compound & space group & system & method & result \\
\hline
Pt$_2$PdNiSi$_4$ & Pm, #6 & biaxially strained by +1.5% in the (001) plane, cell otherwise fixed & PBEsol & density of states within about 0.2 eV of the Fermi level 0.262 states/eV per atom; energy relative to the unstrained cell 7.752 meV/atom; mean in-plane stress, positive in tension 5.764 GPa \\
stishovite (silica) & - & - & r²SCAN & energy relative to the Ama2 structure 132.7 meV/atom \\